Simulation summary

Q: What does r2SCAN+rVV10 give for the reaction [C2F3O2]* + MoO2Cl2 → Cl* + [C2F3O2]MoO2Cl at a full inhibitor layer of CF3COOH (bound by CF3COOH + OH* → C2O2F3* + H2O; 3.4 per nm²), less one molecule per cell, on amorphous SiO2 surface bearing 4.1 OH groups per nm² (slab cell with a surface area of 1.45 nm²) (remark: an unconfirmed saddle; one patch of a glass that a learned potential made; the slab has a lower form)?
A: The reacting Mo-O distance at the transition state is 2.19 Å, the reacting Cl-Si distance at the transition state is 2.21 Å, the reacting Mo-Cl distance at the transition state is 2.71 Å and the reacting O-Si distance at the transition state is 2.00 Å.

Task: estimate the r2SCAN+rVV10 result for the reaction [C2F3O2]* + MoO2Cl2 → Cl* + [C2F3O2]MoO2Cl* at a full inhibitor layer of CF3COOH (bound by CF3COOH + OH* → C2O2F3* + H2O; 3.6 per nm²), less one molecule per cell, on amorphous Al2O3 surface bearing 7.2 OH groups per nm² (slab cell with a surface area of 1.11 nm²) (remark: one patch of a glass that a learned potential made; the slab has a lower form).
Answer: reacting Mo-O distance at the transition state 2.17 Å, reacting Cl-Al distance at the transition state 2.43 Å, reacting Mo-Cl distance at the transition state 2.63 Å and reacting O-Al distance at the transition state 2.64 Å

Task: estimate the r2SCAN+rVV10 result for the reaction [C5HF6O2]* + Mo(CO)6 → [C5HF6O2]Mo(CO)5* + CO at a full inhibitor layer of hexafluoroacetylacetone (enol) (bound by Hhfac + NH2* → C5HO2F6* + NH3; 1.7 per nm²), less one molecule per cell, on amorphous Si3N4 with 4.3 NH2 and 4.3 NH per nm² (1.16 nm² cell) (remark: one patch of a glass that a learned potential made; the slab has a lower form).
Answer: reacting Mo-O distance at the transition state 2.73 Å and reacting Mo-C distance at the transition state 3.12 Å

Q: What does r2SCAN+rVV10 give for the reaction MoO2Cl2 → MoO2Cl* + Cl* at a full inhibitor layer of butanethiol (bound by BuSH → C4H9S* + H*; 0.8 per nm²) on bare amorphous HfO2 substrate (slab cell with a surface area of 1.19 nm²) (remark: an unconfirmed saddle; one patch of a glass that a learned potential made)?
A: The reacting Mo-O distance at the transition state is 2.03 Å, the reacting Cl-Hf distance at the transition state is 3.09 Å, the reacting Mo-Cl distance at the transition state is 2.38 Å and the reacting O-Hf distance at the transition state is 2.10 Å.

Q: What does r2SCAN+rVV10 give for the reaction MoO2(acac)2 → MoO(acac)2* + O* (MoO2(acac)2 = bis(acetylacetonato)dioxomolybdenum) at a full inhibitor layer of acetic acid (bound by AcOH → C2H3O* + O* + ½ H2; 3.9 per nm²) on bare Mo(110) (1.54 nm² cell)?
A: The reacting Mo-O distance at the transition state (shorter of two) is 2.04 Å and the reacting Mo-O distance at the transition state (longer of two) is 2.65 Å.